Computed values

[r²SCAN+rVV10 with HSE06 band edges] AgGaP2Se6 (P-31c), Br on Se's site, in the growth that favours it most: defect formation energy ΔH_D,q (q = +1, E_F = E_V) = 0.51 eV
[HSE06] SrIn2O4 (Pnma), (001) surface, ending in O over O and Sr, from the bulk band edges: EA = 3.2 eV